Computed values

According to PBEsol+D3(BJ), ordered MgSe0.125S0.125Te0.75 (Pm, No. 6) has a hole eff. mass (directional harmonic avg.) of 0.527 mₑ.
At the DFT (PBEsol) level, NbOsSb (F-43m, No. 216) (remark: doubtful: the gap is so narrow that the bands may be inverted) shows a hole eff. mass (directional harmonic avg.) of 0.524 mₑ.
According to DFT (PBEsol), LiTaIrGa (F-43m, No. 216) has a hole eff. mass (directional harmonic avg.) of 0.292 mₑ, an arithmetic mean of the Voigt and Reuss shear moduli of 92.29 GPa, a Hill-averaged Young's modulus of 239.1 GPa, a single-crystal elastic constant C11 of 261.1 GPa and a single-crystal elastic constant C12 of 161.4 GPa.
At the r2SCAN meta-GGA level, YBiOS2 (Ima2, No. 46) shows a hole eff. mass (directional harmonic avg.) of 0.633 mₑ and a maximum zone-centre vibrational frequency of the computational cell of 521.6 1/cm.
At the DFT (PBEsol) level, ordered LaAl0.5In0.5O3 (R-3, No. 148) (remark: doubtful) shows a hole eff. mass (directional harmonic avg.) of 1.502 mₑ.
At the r²SCAN+D3(BJ) level, Cs2GeCl5I (I4mm, No. 107) shows a hole eff. mass (directional harmonic avg.) of 1.081 mₑ.
At the r2SCAN meta-GGA level, Ca2SnGeP4 (I-4) shows a hole eff. mass (directional harmonic avg.) of 0.436 mₑ.
According to HLE17, SrHgF4 (P4/nmm, No. 129) (superlattice, 2/2 stacking) has a hole eff. mass (directional harmonic avg.) of 3.416 mₑ.
According to BEEF-vdW, Ba2ZrPdO6 (Fm-3m, No. 225) has a hole eff. mass (directional harmonic avg.) of 2.806 mₑ, an arithmetic mean of the Voigt and Reuss shear moduli of 86.41 GPa, a Hill-averaged Young's modulus of 214.9 GPa, a single-crystal elastic constant C11 of 270.6 GPa and a single-crystal elastic constant C12 of 74.30 GPa.
According to r²SCAN-L, PbSn2ZnS4 (Cm, No. 8) has a hole eff. mass (directional harmonic avg.) of 0.613 mₑ.
According to DFT-LDA, K6F4BrCl (C2/m) (remark: doubtful) has a hole eff. mass (directional harmonic avg.) of 1.583 mₑ.
According to r2SCAN meta-GGA, ordered CsMg0.5Zn0.5As0.75P0.25 (Fmm2, No. 42) has a hole eff. mass (directional harmonic avg.) of 0.611 mₑ, an arithmetic mean of the Voigt and Reuss shear moduli of 16.12 GPa, a Hill-averaged Young's modulus of 38.16 GPa, a Voigt-Reuss-Hill Poisson ratio ν_VRH of 0.183 and an aggregate compressional wave velocity V_P of 3.021 km/s.
At the r²SCAN-L level, KNa2VSe4 (I-42m, No. 121) shows a hole eff. mass (directional harmonic avg.) of 1.106 mₑ.
According to r²SCAN+D3(BJ)+SOC, Cs2ZrCl6 (cesium zirconium chloride) (P-3m1, No. 164) (remark: doubtful) has a hole eff. mass (directional harmonic avg.) of 2.611 mₑ.
At the DFT (PBEsol) level, Cu2CrGaO4 (C2/m) (remark: doubtful) shows a hole eff. mass (directional harmonic avg.) of 4.955 mₑ.
According to r2SCAN meta-GGA, ordered Mg0.5Hg0.5O (R-3m, No. 166) has a hole eff. mass (directional harmonic avg.) of 1.345 mₑ, an arithmetic mean of the Voigt and Reuss shear moduli of 28.36 GPa, a Hill-averaged Young's modulus of 78.30 GPa, a single-crystal elastic constant C11 of 156.6 GPa and a single-crystal elastic constant C12 of 51.07 GPa.
According to DFT (PBEsol), Ca2ZnO3 (P2_1/m, No. 11) (remark: doubtful) has a hole eff. mass (directional harmonic avg.) of 1.024 mₑ.
According to r2SCAN meta-GGA, SrZrTeO6 (P312, No. 149) has a hole eff. mass (directional harmonic avg.) of 5.361 mₑ.
At the MS0 level, BTaO4 (F-43m) (remark: doubtful) shows a hole eff. mass (directional harmonic avg.) of 1.898 mₑ.
According to DFT (PBEsol), Ba2CaMgC4O12 (Pm, No. 6) (remark: doubtful) has a hole eff. mass (directional harmonic avg.) of 2.215 mₑ.
According to r2SCAN meta-GGA, ordered Sn0.1Si0.9 (Imm2, No. 44) has a hole eff. mass (directional harmonic avg.) of 0.268 mₑ and a maximum zone-centre vibrational frequency of the computational cell of 505.7 1/cm.
According to DFT-LDA, RbAlO2 (I-42d) has a hole eff. mass (directional harmonic avg.) of 1.767 mₑ.
At the DFT-LDA level, CuGaC4P4 (P-43m, No. 215) shows a hole eff. mass (directional harmonic avg.) of 1.205 mₑ, a single-crystal elastic constant C11 of 41.46 GPa, a single-crystal elastic constant C12 of 43.14 GPa, a single-crystal elastic constant C44 of -2.68 GPa and a maximum zone-centre vibrational frequency of the computational cell of 1440 1/cm.
According to r2SCAN meta-GGA, SnSi5C6 (P31m, No. 157) has a hole eff. mass (directional harmonic avg.) of 0.641 mₑ.
According to DFT (PBEsol), Ga6NP4As (R3) has a hole eff. mass (directional harmonic avg.) of 0.351 mₑ, an arithmetic mean of the Voigt and Reuss shear moduli of 54.28 GPa, a Hill-averaged Young's modulus of 135.7 GPa, a single-crystal elastic constant C11 of 170.1 GPa, a single-crystal elastic constant C12 of 58.83 GPa and a single-crystal elastic constant C13 of 38.66 GPa.
At the DFT (PBEsol) level, Sr3In2O6 (I4/mmm, No. 139) shows a hole eff. mass (directional harmonic avg.) of 0.883 mₑ.
At the DFT (PBEsol) level, Na4LiInO4 (C2) (remark: doubtful) shows a hole eff. mass (directional harmonic avg.) of 1.904 mₑ.
According to rSCAN, LiGaSeS (I212121) has a hole eff. mass (directional harmonic avg.) of 0.577 mₑ and a mixing energy relative to LiGaS2 and LiGaSe2 in the I-42d structure of 5.390 meV per atom.
According to r2SCAN meta-GGA, Al3P2As (C222, No. 21) has a hole eff. mass (directional harmonic avg.) of 0.331 mₑ.
According to r2SCAN meta-GGA, CsLi2BiBr6 (R-3, No. 148) has a hole eff. mass (directional harmonic avg.) of 2.321 mₑ.
According to TASK, ordered AlAs0.5Sb0.5 (Pmm2, No. 25) has a hole eff. mass (directional harmonic avg.) of 0.298 mₑ.
At the r²SCAN+D3(BJ) level, Ca2CdI2Br4 (C2/m, No. 12) shows a hole eff. mass (directional harmonic avg.) of 1.046 mₑ, a maximum zone-centre vibrational frequency of the computational cell of 234.1 1/cm and a mixing energy relative to Ca2CdI6 and Ca2CdBr6 in the C2/m structure of 7.039 meV per atom.